- Ca2AlTaO6 [Fm-3m]: AM05 volume 11.3 A^3/atom
- FeN$_4$ [P-1], ε$_{biax}$ = -2% in the (001) plane: PBEsol density of electronic states g(E) within roughly 0.2 eV on either side of the Fermi level 0.326 states/eV per atom, spin polarization near the Fermi level -45.28 %, largest atomic spin magnetic moment 0.135 μ_B, total energy per atom referenced to zero strain 12.33 meV per atom, half-trace of the in-plane stress tensor (compression negative) -14.02 GPa
- MgV2Cl6 [C2/m]: rVV10 (remark: not the ground state; doubtful) directionally averaged hole effective mass (harmonic mean) 5.826 mₑ
- BaMgO$_2$ [Cmcm]: r²SCAN directionally averaged hole effective mass (harmonic mean) 1.452 mₑ, maximum phonon frequency at Γ (simulation cell) 688.5 cm^-1
- K$_2$GaO$_2$F [P-3m1]: LDA electron band mass 0.39 mₑ
- Sn$_2$GePb$_7$ [R3m]: MACE-MPA-0 (machine-learned potential) lowest zone-center optical phonon frequency (negative if imaginary) 13.36 cm^-1
- ZrAuCuAl [F-43m], keeping the ZrNiCuAl lattice: SOGGA11 lowest zone-center optical phonon frequency (negative if imaginary) 123.4 cm^-1
- Ta$_{10}$MoW [P-1]: EAM (force field) K$_0$ 204 GPa
- InGa3As2SbP [Pm]: HSE06 calculated minimum direct band gap 0.208 eV
- Na2ZnSnSeS3 [Cm]: PET-OMAD-S (machine-learned potential) volume 25.4 A^3/atom
- Al$_3$B$_2$NAs$_4$ [R3m]: MACE-MPA-0 (machine-learned potential) K$_0$ 82 GPa
- TiCuAl$_2$ [P4/mmm], keeping the ScCuAl$_2$ lattice: r²SCAN ⟨d$_{NN}$⟩ 2.826 Å, average nearest-neighbor distance at the 12-coordinate Ti site 2.836 Å